First-principles data

NH2- and NH-covered beta-phase Si3N4(0001) (6.0 and 6.0 per nm², respectively), C atom (in C6H20N4Ta; bonded to 3 H and N; one of 6 alike) of the adsorbed product of the step N-Ta(NMe2)4* + NH3 → N-Ta(NH2)(NMe2)3* + HNMe2 (earlier: Ta(NMe2)5 binds at N-H and loses NMe2 as HNMe2), adsorbed at an areal density of 0.67/nm² / r²SCAN+rVV10 (remark: the product may have lower forms) / shortest bond length C-H 1.09 Å / longest bond length C-H 1.10 Å / bond length C-N 1.45 Å / height above the adsorbate-free surface's top heavy atom 3.6 Å
the reaction HF* → F* + H* on Si/Ti-terminated C54-TiSi2(131) (axes a < b < c) / harmonic transition-state theory on optB88-vdW//rev-vdW-DF2 (remark: the same calculation in rev-vdW-DF2 missed its lab check on barriers) / log10 of the forward rate constant in s⁻¹ (200 °C) 13.0 / log10 of the forward rate constant in s⁻¹ (300 °C) 13.0 / log10 of the forward rate constant in s⁻¹ (400 °C) 13.0 / log10 of the backward rate constant in s⁻¹ (300 °C, per site at unit coverages) -0.3 / log10 of the reaction probability per collision from the gas (300 °C) 0.0
cleavage of oxygen from surface-bound OSiO, with SiO and O both staying adsorbed, on NbSi2(10-12) terminated by silicon / harmonic transition-state theory on r²SCAN+rVV10//rev-vdW-DF2 (remark: the same calculation in rev-vdW-DF2 missed its lab check on barriers; the surface itself rearranges; the barrier may be too low, as DFT didn't follow the whole path) / log10 of the forward rate constant in s⁻¹ (200 °C) 5.1 / log10 of the forward rate constant in s⁻¹ (300 °C) 6.5 / log10 of the forward rate constant in s⁻¹ (400 °C) 7.4 / log10 of the backward rate constant in s⁻¹ (300 °C, per site at unit coverages) 6.4
otherwise clean Ge(001)-2×1 with one C atom at the other end of the first atom's dimer, reaction Cl* + H* → HCl(g) (recombinative desorption) at neighbouring atoms of two dimers in one row (Ge-Cl and Ge-H), 2.56 nm² slab cell / transition-state theory on RPBE//r²SCAN+rVV10 (remark: r2SCAN+rVV10 missed its lab check on barriers) / log10 of the rate constant of crossing the barrier in s⁻¹ (300 °C) 0.9 / log10 of the rate constant of crossing the barrier in s⁻¹ (400 °C) 2.7 / log10 of the rate constant of crossing the barrier in s⁻¹ (500 °C) 4.1
AlCl3 on the Ge(100)-(2×1):H surface, one H on every dimer atom, molecular adsorbate, areal density 0.78 nm⁻² / RPA@PBEsol//r²SCAN+rVV10 (remark: not checked against measurements; counts from the monomer, though the vapour can be largely dimers) / adsorption energy (negative if bound) -0.75 eV
gaseous NbOCl, name: chlorooxoniobium / B2GP-PLYP-D3(BJ)//ωB97X-D3(BJ) (remark: not checked against measurements) / vertical ionization energy 7.87 eV / adiabatic ionization energy 7.78 eV / vertical electron affinity 1.36 eV / adiabatic electron affinity 1.59 eV / anion vertical detachment energy 1.74 eV
cubic ruthenium aluminide (#221), isolated [100] wire in vacuum, 1.47 nm in diameter,, 38-atom Al19Ru19 repeat unit, axial transport at 300 K / PBEsol on rescaled r²SCAN geometries (remark: not checked against measurements; functionals differ widely on its moments; the k-mesh may miscount a channel) / ballistic conductance (Fermi level shifted by -0.2 eV) 24.6 G₀ / ballistic conductance (Fermi level shifted by -0.1 eV) 24.9 G₀ / ballistic conductance (Fermi level shifted by +0.1 eV) 20.9 G₀ / ballistic conductance (Fermi level shifted by +0.2 eV) 21.8 G₀
monoclinic ordered Sc0.125Al0.875N (#8), substitutional Ti on the Sc site (Ti_{Sc}), chemically ordered alloy / r²SCAN with HSE06 band edges (remark: this method missed its lab check on levels) / zero phonon line (hole capture at charge 0) 4.14 eV / relaxation energy (hole capture at charge 0) 0.69 eV / mean phonon energy (hole capture at charge 0) 85 meV / lower bound on the Huang Rhys factor (hole capture at charge 0) 8.1 / classical barrier to nonradiative capture (hole capture at charge 0) 4.30 eV / emission width at 300 K (hole capture at charge 0) 0.59 eV
bare cubic TaN(100), distorted, MoO2Cl2 adsorbed, lateral cell area: 1.54 nm² / r²SCAN+rVV10 (remark: the ideal slab's distortion is peculiar to this cell) / change in the cell's dipole moment on adsorption (positive if its positive end points outward) -0.70 e Å / change in work function on adsorption 0.73 eV / zero-point correction to the adsorption energy 0.05 eV / harmonic entropy of adsorption (250 °C, 1 bar) -222 J/(mol K)
MoO2Cl2 on Mo(110) with 16.9 preadsorbed Si atoms per nm², simulation cell of 1.12 nm² in the surface plane / r²SCAN+rVV10//rev-vdW-DF2 (remark: the same calculation in rev-vdW-DF2 missed its lab check on clean surfaces; the surface itself rearranges; the layer rearranges into a higher form than its reference, and a lower one may exist; a ligand has nearly left the adsorbed molecule; it may split as it lands) / change in adsorption energy from the clean surface (positive if weaker) 3.58 eV
amorphous Ga-Zn oxide (Ga:Zn = 1:2), Ga atom (bonded to 5 O; 3.99 Å from the defect) at an O vacancy holding one H (charge +1; as H on metal; the missing O was bonded to 2 Ga and 1 Zn; nearest metals Ga at 1.8 Å, Zn at 1.9 Å, Zn at 2.5 Å, Ga at 3.2 Å and Zn at 3.6 Å) / r2SCAN (remark: not checked against measurements; a learned potential made the glass; includes a lasting rearrangement of the glass; without the cell's charged background, about 0.2 eV higher per unit of positive charge; with the core hole its sign may differ) / initial-state Ga 1s binding-energy shift (relative to its element's mean in the defect-free film) 0.25 eV / initial-state Ga 1s binding-energy shift (relative to the same atom without the defect) 0.11 eV
CoI2⁻ formation by electron attachment to gas-phase CoI3 with loss of a neutral iodine atom / CCSD(T)//ωB97X-D3(BJ) (remark: not checked against measurements; some of this molecule's thresholds have a large triples correction) / thermochemical threshold energy at 0 K -1.88 eV
amorphous Ga2O3, O atom (bonded to 3 Ga; 2.35 Å from the defect) at interstitial H (charge -1; as H on metal; nearest metals Ga at 1.7 Å, Ga at 1.8 Å, Ga at 2.6 Å, Ga at 3.2 Å and Ga at 3.4 Å) / LAK on r²SCAN geometries (remark: such values missed their lab check; a learned potential made the glass; usually not the lowest form at this charge) / quadrupole coupling C_Q of ¹⁷O 5.27 MHz
amorphous In-Ga-Zn-O (In:Ga:Zn = 10:1:1), O atom (bonded to 2 In and 1 Zn at 1.94 to 2.06 Å), pristine, quenched model 1 / LAK on r²SCAN geometries (remark: such values missed their lab check; a learned potential made the glass) / quadrupole coupling C_Q of ¹⁷O 5.42 MHz
alpha-quartz SiO2 (P3221), Re on Si's site, charge -1, spin 2, about C2 symmetry, nucleus: O with 1 Si at 1.58 Å and 1 Re at 1.97 Å, 1.97 Å from the atom with the most spin, mean of 2 alike / r²SCAN on HSE06 geometries (remark: the ground state is unsure; in a test radical the isotropic part was over 25% off the all-electron value) / isotropic ¹⁷O hyperfine coupling a -9.50 MHz / axial ¹⁷O hyperfine coupling b (A∥ = a + 2b) 2.62 MHz
GaCl(OSiH3)⁻ formation by electron attachment to gas-phase GaCl2(OSiH3) with loss of a neutral chlorine atom / ωB97M-V//ωB97X-D3(BJ) (remark: not checked against measurements) / thermochemical threshold energy at 0 K 1.12 eV
amorphous In-Ga-Zn-O (In:Ga:Zn = 1:3:6), O atom (bonded to 1 In, 1 Ga and 1 Zn; 3.95 Å from the defect) at an O vacancy (charge 0; the missing O was bonded to 1 Ga and 2 Zn; nearest metals Zn at 1.6 Å, Ga at 1.6 Å, Zn at 2.2 Å, Zn at 2.6 Å and Ga at 3.3 Å) / LAK on r²SCAN geometries (remark: such values missed their lab check; a learned potential made the glass) / quadrupole coupling C_Q of ¹⁷O 4.99 MHz
aqueous cleavage of the Si-O bond of Si(OSiH3)2(SiH3)-OSiH3 (a cluster model of silicon's native oxide) by water, associative reaction in pure water with 3 more waters included explicitly / r²SCAN-D4/SMD//B3LYP-D4 (remark: this method missed its lab check) / Gibbs energy barrier at 25 °C (largest rise from the reactants or any minimum reached first) 81.8 kJ/mol / log10 of the Eyring rate per bond in s⁻¹ (25 °C, in pure water) -1.5
gas-phase reaction As(vinyl)3 → As(vinyl)2 + vinyl / a collision-limit estimate on PBE0-D3(BJ) (remark: not checked against measurements) / log10 of an upper bound on the high-pressure rate constant in s⁻¹ (200 °C) -10.9 / log10 of an upper bound on the high-pressure rate constant in s⁻¹ (300 °C) -5.7 / log10 of an upper bound on the high-pressure rate constant in s⁻¹ (400 °C) -2.0
adsorbate-free Pt(111) surface, ordered monolayer of the thiol C11H24S (R-SH → RS* + ½ H2, R = undecyl), 5 molecules per square nanometre, with 1 in the computational cell / r²SCAN+rVV10 on rev-vdW-DF2 geometries (remark: not checked against measurements) / reaction energy per molecule (from the uncoated surface and the gas, negative if favourable) -2.43 eV / work function of the uncoated surface 5.84 eV
gas-phase ion-pair formation e⁻ + Mg(vinyl)2 → Mg(vinyl)⁺ + C2H3⁻ + e⁻ / r²SCAN-D4//ωB97X-D3(BJ) (remark: not checked against measurements) / thermochemical threshold energy at 0 K 9.10 eV
monoclinic hafnium oxide (#14), substitutional Ni on the Hf site (Ni_{Hf}), total spin moment of 1 μB in the +1 charge state and 2 μB in the 0 charge state / r2SCAN (remark: the same atoms are lower as another defect; the spin is unsure; a lower electronic state was found; the host also self-traps holes; such energies were too low in their lab check) / vertical photoionization energy (hole release from charge +1) 1.42 eV
Al_i in amorphous CaMgSi2O6, averaged over the lowest-energy site in each cell / PBEsol on r²SCAN geometries (remark: not checked against measurements; a learned potential made the glass; charge or spin leaves the guest in some cells) / transition level above valence band (+1/0) 3.78 eV
the gas-phase ion-pair formation e⁻ + CoO(OH) → Co(OH)⁺ + O⁻ + e⁻ / ωB97M-V//ωB97X-D3(BJ) (remark: not checked against measurements; unsure, as CCSD(T) disagrees) / thermochemical threshold energy at 0 K 10.68 eV
amorphous In-Zn oxide (In:Zn = 1:1), Zn atom (neighbours O at 1.93, 1.93 and 1.93 Å; nearest metal In at 2.95 Å; 1.82 Å from the defect) at an O vacancy (charge +1; the missing O was bonded to 3 In and 1 Zn; nearest metals Zn at 1.8 Å, In at 2.1 Å, In at 2.1 Å, In at 2.9 Å and In at 3.1 Å) / LAK on r²SCAN geometries (remark: a learned potential made the glass; it may ionize in a larger cell; this form is never the stable one in HSE06) / net s spin on the atom (in its PAW sphere) 0.032 electrons / net p spin on the atom (in its PAW sphere) 0.043 electrons / net d spin on the atom (in its PAW sphere) 0.011 electrons
the gas-phase reaction Si(OMe)3(dmae) → Si(OMe)3 + dmae, dmae: 2-dimethylaminoethoxo / a collision-limit estimate on ωB97M(2)//PBE0-D3(BJ) (remark: not checked against measurements) / log10 of an upper bound on the high-pressure rate constant in s⁻¹ (200 °C) -36.6 / log10 of an upper bound on the high-pressure rate constant in s⁻¹ (300 °C) -26.5 / log10 of an upper bound on the high-pressure rate constant in s⁻¹ (400 °C) -19.5
bare TiN(100) vs. amorphous Al2O3 (7.2 OH nm⁻²), initial uptake of dicarbonyl(methylcyclopentadienyl)(nitrosyl)molybdenum after the inhibitor (dimethylamino)trimethylsilane (100 Pa; a layer with a one-molecule gap in each cell wherever it stays), precursor pressure at the surface 10 Pa / transition-state theory on optB88-vdW//r²SCAN+rVV10 (no better than guessing on published processes) (remark: r2SCAN+rVV10 missed its lab check on sticking probabilities; first steps on ideal surfaces, not a film's selectivity; one patch of a glass that a learned potential made; the slab has a lower form; this approach missed its lab check on selectivity) / log10 of the uptake rate on TiN(100) over that on Al2O3 (150 °C) 4.1
monoclinic zirconia, Cl-O pair (Cl_{O}–O_{i}), charge +1, on the O site with 3 Zr at 2.05 to 2.16 Å, atom: Cl with 4 Zr at 2.45 to 2.93 Å and 10 O at 2.59 to 3.10 Å, part of the defect / HSE06 ΔSCF on r²SCAN geometries (remark: such values missed their lab check, which had only other elements) / core-level Cl 2p binding-energy shift (relative to Cl on O's site at charge +1) -0.11 eV
Sb-substituted GaN in the rocksalt structure (Sb cation-site fraction 4.17%), unstressed, disorder represented by a single Ga46Sb2N48 quasirandom cell / LDA (remark: the same calculation in r2SCAN+rVV10 missed its lab check; an electronic state is unsure; a structure has almost no gap, so the k-mesh may be too coarse) / energy relative to the wurtzite phase 810.2 meV per formula unit
gas-phase reaction GaH2(OtBu) → GaH2(OH) + Me2C=CH2 / ωB97M-V//PBE0-D3(BJ) (remark: not checked against measurements) / reaction enthalpy at 298 K 57.7 kJ/mol / Gibbs energy of reaction at 298 K and 1 bar 6 kJ/mol / Gibbs energy of reaction at 500 K and 1 bar -30 kJ/mol / Gibbs energy of reaction at 700 K and 1 bar -65 kJ/mol
pyridine adsorbed on Ru(0001), with a quarter layer of O in hcp hollows (2×2), coverage 0.99 per nm², intact / r²SCAN+rVV10 / net Bader charge on the adsorbate 0.09 e / work function change on adsorption -1.43 eV
GaN (wurtzite), Y content 16.7% of cation sites, (0001) film, +3% epitaxial strain, one Ga40Y8N48 SQS supercell / HSE06 on r²SCAN+rVV10 geometries (remark: this method missed its lab check) / calculated band gap (counting any defect levels) 2.70 eV